## amorphous InGaZnO4 of low density (5.24 g/cm³), Zn atom (neighbours O at 1.93, 1.94 and 2.06 Å; nearest metal Zn at 2.86 Å; 1.97 Å from the defect) at an O vacancy (charge +1; the missing O was bonded to 1 Ga and 2 Zn; nearest metals Ga at 1.8 Å, Zn at 2.0 Å, Zn at 2.2 Å, Zn at 3.0 Å and Ga at 3.6 Å)
r2SCAN meta-GGA results
remark: not checked against measurements; a learned potential made the glass; the isotropic part lacks core polarization; this form is never the stable one in HSE06
⁶⁷Zn Fermi contact coupling constant: 132 MHz
⁶⁷Zn hyperfine coupling Axx (smallest-magnitude principal value): 125 MHz
intermediate-magnitude ⁶⁷Zn A-tensor principal component: 128 MHz
principal value of A(⁶⁷Zn) with the largest magnitude: 144 MHz

## In-Ga-Zn oxide (amorphous, 1:3:6 metal atomic ratio), Zn atom (neighbours O at 1.90, 1.92, 1.93 and 1.94 Å; nearest metal Zn at 2.89 Å; 4.36 Å from the defect) at an O vacancy holding two H (charge +1; as two H on metals; the missing O was bonded to 4 Zn; nearest metals Zn at 1.8 Å, Zn at 2.1 Å, Zn at 2.5 Å, Zn at 2.8 Å and Ga at 3.4 Å)
HSE06 on r²SCAN geometries results
remark: a learned potential made the glass; the structure isn't a minimum in HSE06; the isotropic part lacks core polarization; this form is never the stable one in HSE06
⁶⁷Zn Fermi contact coupling constant: -71.9 MHz
⁶⁷Zn hyperfine coupling Axx (smallest-magnitude principal value): -57.6 MHz
intermediate-magnitude ⁶⁷Zn A-tensor principal component: -68.2 MHz
principal value of A(⁶⁷Zn) with the largest magnitude: -89.8 MHz

## amorphous GaZnO_x (Ga/Zn = 1/5), Zn atom (neighbours O at 1.89, 1.96, 2.06 and 2.15 Å; nearest metal Zn at 2.69 Å; 4.09 Å from the defect) at interstitial H (charge 0; as H on metal; nearest metals Zn at 1.6 Å, Zn at 1.7 Å, Zn at 2.6 Å, Zn at 2.7 Å and Ga at 3.3 Å)
r2SCAN meta-GGA results
remark: a learned potential made the glass; the structure isn't a minimum in HSE06; the isotropic part lacks core polarization; this form is never the stable one in HSE06
⁶⁷Zn Fermi contact coupling constant: -11.6 MHz
⁶⁷Zn hyperfine coupling Axx (smallest-magnitude principal value): -9.3 MHz
intermediate-magnitude ⁶⁷Zn A-tensor principal component: -10.3 MHz
principal value of A(⁶⁷Zn) with the largest magnitude: -15.3 MHz

## amorphous Ga-Zn oxide (Ga:Zn = 1:2), Zn atom (neighbours O at 1.84, 1.85 and 1.94 Å; nearest metal Zn at 2.74 Å; 2.49 Å from the defect) at an O vacancy (charge +1; the missing O was bonded to 1 Ga and 2 Zn; nearest metals Zn at 1.7 Å, Ga at 1.9 Å, Zn at 2.5 Å, Zn at 3.4 Å and Zn at 3.4 Å)
LAK on r²SCAN geometries results
remark: not checked against measurements; a learned potential made the glass; the isotropic part lacks core polarization; this form is never the stable one in HSE06
⁶⁷Zn Fermi contact coupling constant: -6.7 MHz
⁶⁷Zn hyperfine coupling Axx (smallest-magnitude principal value): -5.2 MHz
intermediate-magnitude ⁶⁷Zn A-tensor principal component: -7.1 MHz
principal value of A(⁶⁷Zn) with the largest magnitude: -7.8 MHz

## In-Ga-Zn oxide (amorphous, 1:1:2 metal atomic ratio), metal with the most spin at an O vacancy (charge +1)
LAK on r²SCAN geometries results
remark: not checked against measurements; a learned potential made the glass; the isotropic part lacks core polarization; such forms are almost never the stable ones; most sites may ionize in a larger cell
isotropic ⁶⁷Zn hyperfine coupling (mean over 4 sites where that is Zn): 278 MHz
isotropic ⁶⁷Zn hyperfine coupling (lowest of 4 sites where that is Zn): 206 MHz
isotropic ⁶⁷Zn hyperfine coupling (highest of 4 sites where that is Zn): 362 MHz
scatter (1σ) of the isotropic ⁶⁷Zn hyperfine coupling (over 4 sites where that is Zn): 68 MHz

## amorphous InZnO_x (In/Zn = 1/1), Zn atom (neighbours O at 1.89, 1.96, 2.05 and 2.11 Å; H at 1.77 Å; nearest metal In at 3.01 Å; 1.77 Å from the defect) at an O vacancy holding two H (charge +1; as two H on metals; the missing O was bonded to 2 In and 1 Zn; nearest metals Zn at 1.8 Å, In at 2.1 Å, In at 2.2 Å, In at 3.2 Å and In at 3.4 Å)
LAK on r²SCAN geometries results
remark: a learned potential made the glass; the structure isn't a minimum in HSE06; the isotropic part lacks core polarization; this form is never the stable one in HSE06
⁶⁷Zn Fermi contact coupling constant: -40.0 MHz
⁶⁷Zn hyperfine coupling Axx (smallest-magnitude principal value): -20.2 MHz
intermediate-magnitude ⁶⁷Zn A-tensor principal component: -47.1 MHz
principal value of A(⁶⁷Zn) with the largest magnitude: -52.5 MHz

## amorphous InZnO_x (In/Zn = 1/5), Zn atom (neighbours O at 1.90, 2.04 and 2.20 Å; nearest metal Zn at 2.71 Å; 1.8 Å from the defect) with the most spin in its sphere at an O vacancy (charge +1; the missing O was bonded to 4 Zn; nearest metals Zn at 1.8 Å, Zn at 2.1 Å, Zn at 2.3 Å, Zn at 2.6 Å and Zn at 3.6 Å)
LAK on r²SCAN geometries results
remark: not checked against measurements; a learned potential made the glass; it may ionize in a larger cell; the isotropic part lacks core polarization; this form is never the stable one in HSE06
⁶⁷Zn Fermi contact coupling constant: 266 MHz
⁶⁷Zn hyperfine coupling Axx (smallest-magnitude principal value): 257 MHz
intermediate-magnitude ⁶⁷Zn A-tensor principal component: 258 MHz
principal value of A(⁶⁷Zn) with the largest magnitude: 282 MHz

## amorphous GaZnO_x (Ga/Zn = 5/1), Zn atom (neighbours O at 1.97, 1.97, 2.01 and 2.13 Å; H at 1.83 Å; nearest metal Ga at 2.85 Å; 1.83 Å from the defect) at interstitial H (charge 0; as H on metal; nearest metals Zn at 1.8 Å, Zn at 2.3 Å, Ga at 2.5 Å, Ga at 2.9 Å and Ga at 3.1 Å)
LAK on r²SCAN geometries results
remark: a learned potential made the glass; the isotropic part lacks core polarization; this form is never the stable one in HSE06
⁶⁷Zn Fermi contact coupling constant: -37.6 MHz
⁶⁷Zn hyperfine coupling Axx (smallest-magnitude principal value): -22.3 MHz
intermediate-magnitude ⁶⁷Zn A-tensor principal component: -41.4 MHz
principal value of A(⁶⁷Zn) with the largest magnitude: -49.0 MHz

## amorphous GaZnO_x (Ga/Zn = 1/1), Zn atom (neighbours O at 1.91, 1.96 and 1.97 Å; nearest metal Zn at 2.85 Å; 2.38 Å from the defect) at an O vacancy holding one H (charge 0; as H on metal; the missing O was bonded to 1 Ga and 3 Zn; nearest metals Ga at 1.9 Å, Zn at 2.4 Å, Zn at 2.6 Å, Ga at 2.8 Å and Zn at 2.9 Å)
LAK on r²SCAN geometries results
remark: not checked against measurements; a learned potential made the glass; the isotropic part lacks core polarization; this form is never the stable one in HSE06
⁶⁷Zn Fermi contact coupling constant: 131 MHz
⁶⁷Zn hyperfine coupling Axx (smallest-magnitude principal value): 121 MHz
intermediate-magnitude ⁶⁷Zn A-tensor principal component: 124 MHz
principal value of A(⁶⁷Zn) with the largest magnitude: 147 MHz

## In-Ga-Zn oxide (amorphous, 1:1:4 metal atomic ratio), Zn atom (neighbours O at 1.87, 2.01 and 2.17 Å; H at 1.63 Å; nearest metal Ga at 2.62 Å; 1.37 Å from the defect) at an O vacancy holding one H (charge 0; as H on metal; the missing O was bonded to 2 Ga and 2 Zn; nearest metals Zn at 1.4 Å, Ga at 1.9 Å, Ga at 2.3 Å, Zn at 2.6 Å and Zn at 3.0 Å)
r2SCAN meta-GGA results
remark: not checked against measurements; a learned potential made the glass; the isotropic part lacks core polarization; this form is never the stable one in HSE06
⁶⁷Zn Fermi contact coupling constant: -13.7 MHz
⁶⁷Zn hyperfine coupling Axx (smallest-magnitude principal value): -10.0 MHz
intermediate-magnitude ⁶⁷Zn A-tensor principal component: -12.5 MHz
principal value of A(⁶⁷Zn) with the largest magnitude: -18.6 MHz

## amorphous In-Zn oxide (In:Zn = 1:2), Zn atom (neighbours O at 1.91, 2.00, 2.10 and 2.11 Å; H at 1.80 Å; nearest metal In at 3.05 Å; 1.8 Å from the defect) at interstitial H (charge 0; as H on metal; nearest metals Zn at 1.7 Å, Zn at 1.8 Å, Zn at 2.5 Å, Zn at 3.1 Å and In at 3.3 Å)
LAK on r²SCAN geometries results
remark: a learned potential made the glass; the structure isn't a minimum in HSE06; the isotropic part lacks core polarization; this form is never the stable one in HSE06
⁶⁷Zn Fermi contact coupling constant: -35.2 MHz
⁶⁷Zn hyperfine coupling Axx (smallest-magnitude principal value): -25.4 MHz
intermediate-magnitude ⁶⁷Zn A-tensor principal component: -31.4 MHz
principal value of A(⁶⁷Zn) with the largest magnitude: -48.7 MHz

## In-Ga-Zn oxide (amorphous, 4:1:1 metal atomic ratio), Zn atom (neighbours O at 1.94, 1.94, 2.02 and 2.13 Å; H at 1.73 Å; nearest metal Zn at 2.66 Å; 1.73 Å from the defect) at interstitial H (charge 0; as H on metal; nearest metals Zn at 1.7 Å, In at 2.7 Å, In at 2.7 Å, In at 2.8 Å and In at 3.0 Å)
LAK on r²SCAN geometries results
remark: a learned potential made the glass; the isotropic part lacks core polarization; this form is never the stable one in HSE06
⁶⁷Zn Fermi contact coupling constant: -79.7 MHz
⁶⁷Zn hyperfine coupling Axx (smallest-magnitude principal value): -64.9 MHz
intermediate-magnitude ⁶⁷Zn A-tensor principal component: -75.8 MHz
principal value of A(⁶⁷Zn) with the largest magnitude: -98.4 MHz